Calculated properties

layer of atomic N on the Si-terminated MnP-type RhSi(011) surface, axis setting b < a < c, N density 5.1 atoms nm⁻² by RPBE on rescaled rev-vdW-DF2 geometries (remark: the same calculation in rev-vdW-DF2 missed its lab check on pure metals; metastable, as a structure with another adatom moved lies lower) => per-N average adsorption energy relative to gaseous NH3 minus 3/2 gaseous H2, negative if exothermic 1.86 eV
Cu segregated at the fcc Ir Σ5 (310)[001] symmetric tilt GB, occupying Ir lattice sites, 4.28 solutes per nm² by LAK + Landauer transport (remark: the same calculation in r2SCAN missed its lab check on pure metals' clean boundaries; may not be converged) => ΔRA relative to the clean boundary -0.048 fΩ m², areal resistance 0.772 fΩ m², 1 − T̄ (T̄ = mean electron transmission probability) 60.9 %, Landauer conductance per unit cross-sectional area 0.7886 ×10¹⁵ S/m²
VSi2 (vanadium disilicide) [P6222], C40, [-12-1-3](11-21) shear, all other σij = 0 by r²SCAN => change in volume when sheared to 21% strain 4.1 %, change in volume when sheared to 22.8% strain 4.8 %, change in volume when sheared to 24.5% strain 5.8 %
amorphous SiO2 with a surface OH density of 4.1 nm⁻², band of the O-H stretch of hydrogen-bonded OH bonded to Si (the 3rd highest in wavenumber of 3 such; one mode per cell) at the reacting site after the step O-H* + SiMe3(OMe) → O-SiMe2(OMe)* + CH4, supercell cross-section 1.5 nm² by PBEsol (remark: such values missed their lab check in r2SCAN+rVV10; one small patch, and a learned potential made the glass; the product may have lower forms) => harmonic vibrational wavenumber ν̃ 2847 cm^-1